When TaNbP2 (Imm2) is calculated with GGA-PBE, the density of states within about 0.2 eV of the Fermi energy is 0.180 states/eV per atom and the average vF is 3.634 10⁵ m/s.
When B2 RuZr (Pm-3m, #221) is calculated with GGA-PBEsol, the density of states within about 0.2 eV of the Fermi energy is 0.298 states/eV per atom, the G_VRH is 86.22 GPa, the isotropic Young's modulus in the Voigt–Reuss–Hill (VRH) scheme is 226.4 GPa, the C11 is 361.7 GPa, the C12 is 121.7 GPa and the C44 is 68.93 GPa.
We ran LAK on orthorhombic ordered W0.5Mo0.5Ni (Pmm2, #25) ((100) in-plane biaxial strain of +1.6%, no out-of-plane cell relaxation) and found that its density of states within about 0.2 eV of the Fermi energy is 0.775 states/eV per atom, its strain energy is 11.72 meV/atom and its average in-plane stress (σxx + σyy)/2 (tensile > 0) is 8.096 GPa.
When cubic Li2Mg (Fd-3m, #227) is calculated with vdW-DF, the density of states within about 0.2 eV of the Fermi energy is 0.528 states/eV per atom.
We ran GGA-PBEsol on MnP-type NiSi (Pnma, #62) ([001] axis strained uniaxially by +2.4%) and found that its density of states within about 0.2 eV of the Fermi energy is 0.310 states/eV per atom.
When K6CSe (P-6m2) (at 12 GPa) is calculated with AM05, the density of states within about 0.2 eV of the Fermi energy is 0.460 states/eV per atom.
We ran GGA-PBE on cubic FePd3 (Pm-3m, #221) (in the Ni3Fe lattice) and found that its density of states within about 0.2 eV of the Fermi energy is 0.928 states/eV per atom, its average vF is 3.139 10⁵ m/s, its spin polarization around the Fermi energy is -52.23 % and its largest single-site spin moment (m_max) is 2.813 μ_B. As measured, unstrained FePd3 (Cu3Au type, Pm-3m) has an ordered moment of 3.1 μB (for Fe, atomically ordered, neutron diffraction).
We ran GGA-PBEsol on TiS (F-43m) and found that its density of states within about 0.2 eV of the Fermi energy is 1.384 states/eV per atom, its average vF is 2.529 10⁵ m/s, its spin polarization around the Fermi energy is 39.33 % and its largest single-site spin moment (m_max) is 0.455 μ_B.
We ran MS2 on K2WCl6 (Fm-3m) and found that its density of states within about 0.2 eV of the Fermi energy is 1.178 states/eV per atom.
We ran rev-vdW-DF2 on monoclinic NbCrS2Se2 (P2/m, #10) ([010] axis strained uniaxially by +2.4%) and found that its density of states within about 0.2 eV of the Fermi energy is 0.449 states/eV per atom, its spin polarization around the Fermi energy is 21.77 %, its largest single-site spin moment (m_max) is 2.462 μ_B, its strain energy is 3.801 meV/atom and its σ (uniaxial, tension positive) is 2.581 GPa.
When trigonal CuPtCo (P3m1, #156) ((0001) in-plane biaxial strain of -0.8%) is calculated with GGA-PBEsol, the density of states within about 0.2 eV of the Fermi energy is 0.896 states/eV per atom, the average vF is 3.797 10⁵ m/s, the spin polarization around the Fermi energy is -62.12 %, the largest single-site spin moment (m_max) is 1.749 μ_B, the strain energy is 2.502 meV/atom and the average in-plane stress (σxx + σyy)/2 (tensile > 0) is -3.702 GPa.
When hexagonal IrRuPd2Ge2 (P-6m2, #187) is calculated with r²SCAN, the density of states within about 0.2 eV of the Fermi energy is 0.685 states/eV per atom.
We ran WC on W3Ni2 (I4/mmm) (remark: doubtful) and found that its density of states within about 0.2 eV of the Fermi energy is 0.380 states/eV per atom.
We ran GGA-PBE on orthorhombic VTi2TaSi4 (Pmm2, #25) and found that its density of states within about 0.2 eV of the Fermi energy is 0.602 states/eV per atom.
We ran GGA-PBEsol on orthorhombic VTaZrTi (Pmm2, #25) and found that its density of states within about 0.2 eV of the Fermi energy is 1.479 states/eV per atom and its average vF is 3.042 10⁵ m/s.
When rock-salt ScS is calculated with GGA-PBE, the density of states within about 0.2 eV of the Fermi energy is 0.546 states/eV per atom, the average vF is 7.124 10⁵ m/s, the Drude ħω_p (rms average over x, y and z) is 6.538 eV and the orientation-averaged ρλ product is 8.598 10⁻¹⁶ Ω m².
When a free-standing 2D crystal of HfSiTe is calculated with MS2 (remark: doubtful), the density of states within about 0.2 eV of the Fermi energy is 0.302 states/eV per atom.
When tetragonal Zr2N (P4_2/mnm, #136) (uniaxial strain ∥ [001]: +3.6%, transverse dimensions constant) is calculated with r²SCAN, the density of states within about 0.2 eV of the Fermi energy is 0.470 states/eV per atom, the strain energy is 22.77 meV/atom and the σ (uniaxial, tension positive) is 12.18 GPa.
We ran optB88-vdW on CuPdNiGa (F-43m) (at 5 GPa) and found that its density of states within about 0.2 eV of the Fermi energy is 0.518 states/eV per atom and its average vF is 5.806 10⁵ m/s.
We ran GGA-PBE on tetragonal W2VGeSi5 (I4mm, #107) and found that its density of states within about 0.2 eV of the Fermi energy is 0.282 states/eV per atom.
We ran LAK on tetragonal Hg2BaAs2 (I4/mmm, #139) ([110] axis strained uniaxially by -1.2%) and found that its density of states within about 0.2 eV of the Fermi energy is 0.294 states/eV per atom.
When trigonal Nb2CP (P3m1, #156) is calculated with GGA-PBE, the density of states within about 0.2 eV of the Fermi energy is 0.625 states/eV per atom, the average vF is 3.681 10⁵ m/s, the Drude ħω_p (rms average over x, y and z) is 4.059 eV, the unscreened plasma energy in the basal plane is 2.975 eV, the ωp ∥ c is 5.632 eV and the orientation-averaged ρλ product is 12.37 10⁻¹⁶ Ω m².
We ran rSCAN on tetragonal PbTaGe2 (P-4m2, #115) and found that its density of states within about 0.2 eV of the Fermi energy is 0.590 states/eV per atom and its average vF is 4.902 10⁵ m/s.
We ran r²SCAN on tetragonal NiLaBN (P4/nmm, #129) and found that its density of states within about 0.2 eV of the Fermi energy is 0.432 states/eV per atom.
When YMoSe3 (P3m1) is calculated with PBE+D3(BJ), the density of states within about 0.2 eV of the Fermi energy is 0.482 states/eV per atom, the spin polarization around the Fermi energy is 1.96 % and the largest single-site spin moment (m_max) is 1.049 μ_B.
We ran LDA on tetragonal Al2Ti3Y3C2 (P4mm, #99) ((100) in-plane biaxial strain of +4.5%) and found that its density of states within about 0.2 eV of the Fermi energy is 0.827 states/eV per atom.
When monoclinic Ni2PtTiSi4 (Pm, #6) (at a pressure of 5 GPa) is calculated with WC (remark: doubtful: the average over energy may be far from the value at the Fermi level itself, and can even change the other way), the density of states within about 0.2 eV of the Fermi energy is 0.550 states/eV per atom.
We ran WC on rhombohedral NbAlC2 (R-3m, #166) and found that its density of states within about 0.2 eV of the Fermi energy is 0.189 states/eV per atom and its average vF is 6.713 10⁵ m/s.
When orthorhombic WTa (Amm2, #38) is calculated with GGA-PBE, the density of states within about 0.2 eV of the Fermi energy is 0.727 states/eV per atom.
When a sheet of Ti3S5Te is calculated with GGA-PBE (remark: doubtful), the density of states within about 0.2 eV of the Fermi energy is 0.273 states/eV per atom.
We ran LDA on NiAs-type NiTe (P6_3/mmc, #194) and found that its density of states within about 0.2 eV of the Fermi energy is 0.595 states/eV per atom.
When trigonal VWS2Se2 (P3m1, #156) ((0001) in-plane biaxial strain of +2%) is calculated with vdW-DF-cx, the density of states within about 0.2 eV of the Fermi energy is 0.277 states/eV per atom, the spin polarization around the Fermi energy is -55.06 % and the largest single-site spin moment (m_max) is 0.850 μ_B.